WC gives Ba$_{2}$F$_{2}$IrRhSb$_{2}$ in P-4m2 a N(E) within ~0.2 eV of E$_{F}$ of 0.554 states/eV per atom. MACE-MPA-0 (machine-learned potential) predicts that AgBC$_{4}$N$_{4}$ in P-43m (uniaxially strained by +0.8% along [001]) has an elastic strain energy of 0.033 meV atom⁻¹ and a uniaxial stress σ (positive in tension) of 0.057 GPa.